Crystal; Symmetry; System; Functional; Remark; Result; measured
m-O2Zr; -; N(O) defect; DFT (r2SCAN); -; "(5+/4+) defect level above the top of the valence band 0.12 eV; (4+/2+) defect level above the top of the valence band 0.67 eV; (2+/-) defect level above the top of the valence band 1.06 eV"; -
O7S3Si2Y4; #141; N(O) defect, Wyckoff 8e, x = 0, y = 0.25, z = 0.15; r²SCAN with HSE06 band edges; -; "(+/0) defect level above the top of the valence band 0.75 eV; (+/0) defect level below the bottom of the conduction band 2.79 eV; (0/-) defect level above the top of the valence band 0.92 eV; (0/-) defect level below the bottom of the conduction band 2.61 eV"; -
AgBaS3Sc; #62; F(S) defect, Wyckoff 4c, x = 0.41, y = 0.25, z = 0.07; hybrid DFT (HSE06); -; "(+/0) defect level above the top of the valence band 1.84 eV; (+/0) defect level below the bottom of the conduction band 0.04 eV"; -
Ba3S4SnTe; #63; H(i) defect; hybrid DFT (HSE06); -; "(+/-) defect level above the top of the valence band 1.63 eV; (+/-) defect level below the bottom of the conduction band 1.13 eV"; -
Mg3O4Zn; #221; Al(Zn) defect; hybrid DFT (HSE06); -; "(+/0) defect level above the top of the valence band 4.17 eV; (+/0) defect level below the bottom of the conduction band 0.03 eV"; -
HfO2; Pca21; Al on Hf's site next to Ta on Hf's site; PBE0; "some electrons of Al_Hf–Ta_Hf(-5) may be the host's own; Al_Hf–Ta_Hf(-5) may not be converged; some electrons of Al_Hf–Ta_Hf(-6) may be the host's own; Al_Hf–Ta_Hf(-6) may not be converged"; (5-/6-) defect level above the top of the valence band 6.12 eV; -
Ca5N6Si2; #12; Al(Si) defect, Wyck. 4i, x/a = 0.33, y/b = 0, z/c = 0.43; hybrid DFT (HSE06); further charges may be stable; "(0/-) defect level above the top of the valence band 0.32 eV; (0/-) defect level below the bottom of the conduction band 3.40 eV"; -
orthorhombic CdP2; -; C(P) defect, Wyck. 4a, frac. coords. 0.01 0.73 0.15; hybrid DFT (HSE06); -; "(+/0) defect level above the top of the valence band 0.55 eV; (+/0) defect level below the bottom of the conduction band 1.57 eV; (0/-) defect level above the top of the valence band 0.55 eV; (0/-) defect level below the bottom of the conduction band 1.57 eV"; -
4H-CSi; -; Cr(Si) defect, 2b site (1/3, 2/3, 0.25); hybrid DFT (HSE06); -; "(+/0) defect level above the top of the valence band 0.08 eV; (+/0) defect level below the bottom of the conduction band 3.06 eV; (0/-) defect level above the top of the valence band 2.38 eV; (0/-) defect level below the bottom of the conduction band 0.76 eV; (-/2-) defect level above the top of the valence band 3.07 eV; (-/2-) defect level below the bottom of the conduction band 0.08 eV"; CSi (4H, P63mc): defect level below the conduction band 0.15 eV (for Cr, donor), defect level below the conduction band 0.74 eV (for Cr, donor, deeper level), defect level below the conduction band 0.74 eV (for Cr, acceptor, Cr3 centre, DLTS and radiotracer), defect level below the conduction band 0.18 eV (for Cr, acceptor), defect level below the conduction band 0.15 eV (for Cr, double acceptor, (-/2-) charge transition, hexagonal site, 51Cr implanted, DLTS)
BRbSe3; #14; Sb(Se) defect, Wyckoff 4e, x = 0.44, y = 0.68, z = 0.68; hybrid DFT (HSE06); -; "(+/0) defect level above the top of the valence band 0.70 eV; (+/0) defect level below the bottom of the conduction band 1.80 eV; (0/-) defect level above the top of the valence band 0.93 eV; (0/-) defect level below the bottom of the conduction band 1.57 eV"; -
Ca2HfO4; Pbam; Al on Hf's site; r²SCAN with HSE06 band edges; -; "(0/-) defect level above the top of the valence band 1.25 eV; (0/-) defect level below the bottom of the conduction band 4.21 eV"; -
Sb2SrZn2; #164; Ho(Sr) defect; r²SCAN+rVV10 with HSE06 band edges; 4f levels left out; "(+/0) defect level above the top of the valence band 0.37 eV; (+/0) defect level below the bottom of the conduction band 0.01 eV"; -